HSE06 run on CaAlGa₃O₇ (P1) (remark: doubtful: it includes the strain energy of another functional's geometry) finished: energy of mixing from CaGa4O7 and CaAl4O7 in the C2/c structure = 2.311 meV/atom
HSE06 run on Ca₂Al₇GaO₁₄ (P1) (remark: doubtful: it includes the strain energy of another functional's geometry) finished: energy of mixing from CaGa4O7 and CaAl4O7 in the C2/c structure = 1.042 meV/atom